Calculated properties

Calculations on HCOOH adsorbed on fluorinated bixbyite In2O3(111) with 3.4 bridging F per nm² (coverage 0.56 per nm², intact) with r²SCAN+rVV10 (remark: at best metastable, as a reacted form is lower in r2SCAN+rVV10; a bond of the surface opens) yield a shortest bond length between an O atom of the adsorbate and an In atom of the surface of 2.26 Å, an O-H(ads)···F hydrogen bond length (shortest, H···F) of 1.41 Å, a largest change in O–H bond distance upon adsorption of 0.064 Å, a largest change in C–O bond distance upon adsorption of -0.059 Å and a largest change in C–H bond distance upon adsorption of -0.003 Å.